{"compound": "B20 ruthenium monosilicide", "system": "Br(Si), 1/16 substitution", "method": "r²SCAN", "substitution energy [eV]": 5.06}
{"compound": "Mg3Cd4S4Se3", "space_group": "P1", "system": "Te substituting for S (next to 1 Cd and 3 Mg), 1 in 8", "method": "r²SCAN", "substitution energy [eV]": 1.13}
{"compound": "SnZrNb₂S₈", "space_group": "#156", "system": "Cu(Sn), 1/4 substitution", "method": "HSE06+D3(BJ)", "remark": "doubtful: it includes the strain energy of another functional's geometry", "substitution energy [eV]": 2.92}
{"compound": "Pd2In3", "space_group": "P-3m1", "system": "Sn substituting for Pd, 1 in 12", "method": "HSE06", "remark": "doubtful", "substitution energy [eV]": 2.42}
{"compound": "Zr2TaC2N", "space_group": "P3m1", "system": "B substituting for C (next to 3 Ta and 3 Zr), 1 in 8", "method": "optB88-vdW", "remark": "doubtful: it includes the strain energy of another functional's geometry", "substitution energy [eV]": 0.50}
{"compound": "HfTi₂GeO₈", "space_group": "#71", "system": "P(O) (next to 1 Hf and 2 Ti), 1/32 substitution", "method": "PBEsol", "remark": "doubtful: two programs disagree under PBEsol", "substitution energy [eV]": 7.33}
{"compound": "Sc6WSb2", "space_group": "P31m", "system": "Y substituting for Sc (11-fold site), 1 in 18", "method": "r²SCAN", "substitution energy [eV]": -0.23}
{"compound": "Na2Li2CaBi2", "space_group": "R-3m", "system": "Si substituting for Bi, 1 in 8", "method": "HSE06", "substitution energy [eV]": 2.41}
{"compound": "RbFe₂Te₃", "space_group": "#20", "system": "Co(Fe), 1/8 substitution", "method": "PBEsol", "remark": "doubtful: it relaxed to a cell whose proportions differ from the given one's by over 8%", "substitution energy [eV]": 0.09}
{"compound": "Ba₆Pt₂PdAu", "space_group": "#146", "system": "Cu(Pt) (site 1 of 2), 1/6 substitution", "method": "optPBE-vdW", "remark": "doubtful: it includes the strain energy of another functional's geometry", "substitution energy [eV]": 1.77}
{"compound": "YSc6InN8", "space_group": "C2/m", "system": "Si substituting for N (next to 4 Sc and 2 Y), 1 in 16", "method": "r2SCAN+rVV10", "substitution energy [eV]": 7.72}
{"compound": "BaSrSn2Se4", "space_group": "P2/m", "system": "P substituting for Se (next to 1 Ba, 3 Sn and 2 Sr), 1 in 16", "method": "HSE06", "remark": "doubtful: it includes the strain energy of another functional's geometry", "substitution energy [eV]": 2.26}